DFT results

| Crystal | System | Method | Remark | Intrinsic-atomic-orbital (IAO) charge of O (ground state) [e] |
|---|---|---|---|---|
| amorphous HfO2 on amorphous SiO2 (model 2) | O atom (bonded to 2 Hf at 1.91 to 1.92 Å with an angle of 146°; 2.7 Å into the amorphous HfO2 from the interface) in a stack | HSE06 | one small model of the interface | -0.70 |
| structural model 2 of SiO2 on (110)-oriented Si | O atom (bonded to 2 Si at 1.59 to 1.60 Å with an angle of 144°; 3.7 Å into the amorphous SiO2 from the interface) in a stack | HSE06 | one small model of the interface | -0.92 |
| aluminum-doped HfO2/SiO2 on (001) silicon | O atom (bonded to 2 Si at 1.62 to 1.63 Å with an angle of 125°; 2.5 Å into the amorphous SiO2 from the SiO2/HfO2 interface nearest the channel's upper face) in a stack | HSE06 | one small model of the interface | -0.92 |
| amorphous Al2O3 on amorphous In3GaZn2O8 | O atom (bonded to 2 Al at 1.69 to 1.70 Å with an angle of 136°; 3.7 Å from the defect's centre; 1.9 Å into the amorphous Al2O3 from the interface) at an O vacancy (charge +2; 4.2 Å into the amorphous Al2O3 from the interface) in a stack | HSE06 | one small model of the interface; includes a wider rearrangement of the stack | -0.94 |
| all-amorphous Al2O3-on-InGaZnO4 stack | O atom (bonded to 3 Al at 1.80 to 1.91 Å; 1.9 Å from the defect's centre; 5.2 Å into the amorphous Al2O3 from the interface) at an O vacancy with added 2 F (charge 0; 5.6 Å into the amorphous Al2O3 from the interface) in a stack | HSE06 | one small model of the interface | -0.88 |